{"formula": "gas-phase dissociative ionization e⁻ + CoCp(CO)(thf) → CoCp(thf)⁺ + CO + 2 e⁻", "case": "thf: tetrahydrofuran", "xc": "ωB97M-V//ωB97X-D3(BJ)", "remark": "not checked against measurements; a ground state's spin is unsure", "thermochemical threshold at 0 K [eV]": 6.68}
{"formula": "reaction Ru(cymene)(tmm)* → Ru(cyclo[C(C(CH3)2)CHCHC(CH3)CHCH])(tmm)* + H* on Ru(0001) precovered with 7.5 CO per nm²", "case": "1.59 nm² cell, cymene: p-cymene, tmm: trimethylenemethane", "xc": "harmonic transition-state theory on RPBE//rev-vdW-DF2", "remark": "the barrier may be far too high, as the path may not begin at the reactant's lowest pose; may be too fast, as any rise to the separated fragments isn't counted; the reactant is unbound in this method, so this means little", "log10 of the forward rate coefficient in s⁻¹ at 200 °C": -13.0, "log10 of the forward rate coefficient in s⁻¹ at 300 °C": -8.5, "log10 of the forward rate coefficient in s⁻¹ at 400 °C": -5.4}
{"formula": "beryllium and titanium co-doped AlN, rocksalt phase, at 25% and 25% of the cation sites, respectively", "case": "zero stress, one Al24Be12Ti12N48 special quasirandom structure (SQS)", "xc": "HSE06 on r²SCAN+rVV10 geometries", "remark": "this method missed its lab check", "calculated energy band gap (counting any defect levels) [eV]": 2.00}
{"formula": "interstitial B atom beneath the tetragonal WSi2(112) surface with Si termination", "case": "1.2 B/nm², most stable site at depth ≤ 2.15 Å", "xc": "rev-vdW-DF2", "wavenumber ν̃ of the lowest of three localised boron vibrations in a static lattice [1/cm]": 381, "B vibrational frequency (second highest of three modes, frozen lattice) [1/cm]": 579, "highest of the three vibrational frequencies of B (host atoms fixed) [1/cm]": 620}
{"formula": "hafnium nitride", "sg": "Fm-3m, cubic", "case": "diffusion of interstitial Br, lowest-energy state has Br occupying a N site with that N displaced, partial pressures of HBr and H2 both 1 bar, assuming dilute solution and no compound", "xc": "RPBE + harmonic transition-state theory on rescaled r²SCAN geometries and vibrations", "remark": "not checked against measurements; the small cell strains the interstitial, raising its energy; the small cell strains the saddle, raising its energy", "log₁₀ of the permeability Φ (atoms m⁻¹ s⁻¹) at 100 °C": -156.0, "log₁₀ of the permeability Φ (atoms m⁻¹ s⁻¹) at 400 °C": -79.1, "log₁₀ of the permeability Φ (atoms m⁻¹ s⁻¹) at 800 °C": -43.3}
{"formula": "solid Al2(NHtBu)2(NMe2)4", "case": "P21/c molecular crystal with 2 formula units in the primitive unit cell", "xc": "PBE0-D4//rev-vdW-DF2", "remark": "the same calculation in rev-vdW-DF2 missed its lab check on differences between like compounds; melting and decomposition are ignored; this method overstates metal-organics' vapor pressures, on average over tenfold", "log10(p_vap/Pa) at 25 °C": -0.6, "log10(p_vap/Pa) at 125 °C": 4.0, "log10(p_vap/Pa) at 175 °C": 5.5, "log10(p_vap/Pa) at 225 °C": 6.7, "T_sub(P_vap = 1 Torr) [K]": 350}
{"formula": "bare Mo(110)", "case": "surface Mo atom (bonded to 10 Mo, and to O of the adsorbate; 0.1 Å above the adsorbate-free surface's top heavy atom; one of 2 alike) beside intact adsorbed SO2, coverage 0.89 per nm²", "xc": "r²SCAN ΔSCF on r²SCAN+rVV10 geometries", "remark": "at best metastable, as a reacted form is lower", "Mo 3d5/2 binding energy (referenced to the Fermi level, calibrated to one measured line) [eV]": 227.89, "Mo 3d5/2 binding energy shift relative to the substrate peak [eV]": -0.01, "initial-state component of the Mo 3d5/2 binding energy shift with respect to the substrate line [eV]": 0.13, "final-state relaxation term in BE(Mo 3d5/2) − BE(substrate Mo 3d5/2) [eV]": -0.14}
{"formula": "the gas-phase ion-pair formation e⁻ + ZrCl3(dmae) → ZrCl3⁻ + dmae⁺ (rearranged) + e⁻", "case": "dmae: 2-dimethylaminoethoxo", "xc": "r²SCAN-D4//ωB97X-D3(BJ)", "remark": "not checked against measurements; a ground state's spin is unsure", "thermochemical threshold at 0 K [eV]": 8.99}
{"formula": "hexagonal lanthanum oxide", "sg": "P-3m1, trigonal", "case": "Co at the La position, charge +1, spin 5/2, about C3v symmetry, nucleus: O with 1 Co at 1.84 Å and 3 La at 2.40 Å, 1.84 Å from the atom with the most spin", "xc": "hybrid DFT (HSE06)", "¹⁷O Fermi contact term [MHz]": -13.6, "¹⁷O dipolar hyperfine coupling T (A∥ = a_iso + 2T) [MHz]": -5.27, "¹⁷O quadrupolar coupling constant CQ [MHz]": -3.67, "EFG asymmetry (Vxx − Vyy)/Vzz": 0.00, "site spin magnetisation (Voronoi-cell integration) [electrons]": 0.335, "s-projected spin magnetization within the atom's PAW sphere [electrons]": 0.010}
{"formula": "H-passivated diamond(111) surface, with every outermost C atom capped by one H", "case": "ordered monolayer of the alkyne C10H18 (C-H* + R-C≡CH → C-CH=CHR*, R = octyl), packing density 3.65 molecules/nm², 1 per supercell", "xc": "optB88-vdW on rev-vdW-DF2 geometries", "remark": "not checked against measurements", "per-molecule reaction energy ΔEr (from the uncoated surface and gaseous reactant, ΔEr < 0 favorable) [eV]": -2.05}
{"formula": "8-formula-unit BaTiO3 perovskite supercell with 2 Sr substituted for Ba and 2 Hf for Ti", "case": "stress-free monoclinic Cm structure, one SQS configuration", "xc": "r²SCAN+rVV10", "remark": "not checked against measurements", "mean distance between hafnium and its coordinating neighbours [Å]": 2.063, "shortest Hf–ligand distance [Å]": 2.026, "Hf effective coordination number": 6, "maximum deviation of hafnium from its ideal crystallographic position [Å]": 0.06, "maximum deviation of oxygen from its ideal crystallographic position [Å]": 0.09}
{"formula": "a Si vacancy near the interface of SiO2 on Si0.75Ge0.25(110) strained to Si", "case": "8.5 Å into the Si0.75Ge0.25 from interface 2, at a site bonded to 1 Ge + 3 Si", "xc": "hybrid DFT (HSE06)", "remark": "one site in one model; a nearby site is lower; a lower state of another sort isn't counted; this method missed its lab check", "effective U for charge state 0 [eV]": 0.79, "effective U for charge state -1 [eV]": 0.35}